Compound, Symmetry, System, Theory, Remark, Result
Ca3Ir2Ga, R-3c, "Si substituting for Ga, 1 in 4", DFT (r2SCAN), -, electronic DOS in a window of about ±0.4 eV centered on the Fermi energy 0.497 states/eV per atom
C5Hf4Mo, R-3m, "Ti substitutional on Hf (site 1 of 2), 1 out of 16", DFT (r2SCAN), "doubtful: the cells may differ in a second way, such as a distortion that only some of them made, so their differences needn't come from the stated change", electronic DOS in a window of about ±0.4 eV centered on the Fermi energy 0.202 states/eV per atom
ZrNbMoIr, F-43m, "Sn substituting for Nb, 12.5% Sn", DFT (r2SCAN), -, electronic DOS in a window of about ±0.4 eV centered on the Fermi energy 0.312 states/eV per atom
C54-Si2Ti, -, "Pd substitutional on Si, 1 out of 24", DFT-PBEsol, -, electronic DOS in a window of about ±0.4 eV centered on the Fermi energy 0.455 states/eV per atom
Ga3Hf3Sb3Zr7, P-62m, "neutral Hf antisite on the Zr site (15-fold site), simulation box of 32 atoms", r2SCAN+D3(BJ)-ATM, -, electronic DOS in a window of about ±0.4 eV centered on the Fermi energy 0.543 states/eV per atom
C2Mo2NbTa, P3m1, "neutral Mo monovacancy (site 2 of 2), simulation box of 24 atoms", DFT-PBEsol, -, electronic DOS in a window of about ±0.4 eV centered on the Fermi energy 0.436 states/eV per atom
NiAs-type STi, -, "Ru substitutional on Ti, 1 out of 18", r2SCAN+SOC, -, electronic DOS in a window of about ±0.4 eV centered on the Fermi energy 0.665 states/eV per atom
BInIrNi2, P2/m, "C substitutional on B, 1 out of 6", DFT (r2SCAN), -, electronic DOS in a window of about ±0.4 eV centered on the Fermi energy 0.464 states/eV per atom
Au2MgY, Fm-3m, "In substitutional on Mg, 1 out of 8", DFT-PBEsol, -, electronic DOS in a window of about ±0.4 eV centered on the Fermi energy 0.501 states/eV per atom
MgNi4Zn, F-43m, "In substitutional on Zn, 1 out of 4", SCAN, -, electronic DOS in a window of about ±0.4 eV centered on the Fermi energy 0.936 states/eV per atom
MgPt7Sb2P2, C2/m, -, hybrid DFT (HSE06), -, electronic DOS in a window of about ±0.4 eV centered on the Fermi energy 0.326 states/eV per atom
Al5La3Ni, P-62m, -, DFT (LDA), -, electronic DOS in a window of about ±0.4 eV centered on the Fermi energy 0.681 states/eV per atom
BaNbO8P2, C2/m, "neutral O monovacancy (site 1 of 3), simulation box of 36 atoms", hybrid DFT (HSE06), -, electronic DOS in a window of about ±0.4 eV centered on the Fermi energy 0.179 states/eV per atom
Nb15Ta, Cmmm, -, r2SCAN+SOC, -, electronic DOS in a window of about ±0.4 eV centered on the Fermi energy 1.384 states/eV per atom
In3Mg12Rh, P4/mmm, "neutral H at an interstitial site, simulation box of 32 atoms", DFT (r2SCAN), -, electronic DOS in a window of about ±0.4 eV centered on the Fermi energy 0.391 states/eV per atom
Ag7Au2Sn3, Amm2, "Li substitutional on Au, 1 out of 6", hybrid DFT (HSE06), doubtful, electronic DOS in a window of about ±0.4 eV centered on the Fermi energy 0.279 states/eV per atom
AuCoIr2La6, R3, -, DFT (r2SCAN), -, electronic DOS in a window of about ±0.4 eV centered on the Fermi energy 0.776 states/eV per atom
Sn5Ge7, Cm, "Tl substituting for Sn (site 2 of 5), 1 in 10", DFT (r2SCAN), -, electronic DOS in a window of about ±0.4 eV centered on the Fermi energy 0.146 states/eV per atom
AuCu3-type Al3U, -, -, DFT (r2SCAN), -, electronic DOS in a window of about ±0.4 eV centered on the Fermi energy 0.621 states/eV per atom; maximum atom-resolved spin moment 2.420 Bohr magnetons
As4GeS3Y8, R-3m, "Al substitutional on As (site 2 of 2), 1 out of 8", DFT-PBEsol, -, electronic DOS in a window of about ±0.4 eV centered on the Fermi energy 0.289 states/eV per atom
Ba3O6Ti2, I4/mmm, "neutral Ba monovacancy (9-fold site), simulation box of 44 atoms", hybrid DFT (HSE06), -, electronic DOS in a window of about ±0.4 eV centered on the Fermi energy 0.220 states/eV per atom
Ag3Ga4InSr2, P-4m2, "neutral Ag monovacancy (5-fold site), simulation box of 30 atoms", DFT (r2SCAN), -, electronic DOS in a window of about ±0.4 eV centered on the Fermi energy 0.456 states/eV per atom
Y3GeC, Cmcm, -, DFT (LDA), -, electronic DOS in a window of about ±0.4 eV centered on the Fermi energy 0.766 states/eV per atom
C3MoSiTi, P3m1, "neutral C antisite on the Si site (site 1 of 2), simulation box of 48 atoms", hybrid DFT (HSE06), -, electronic DOS in a window of about ±0.4 eV centered on the Fermi energy 0.151 states/eV per atom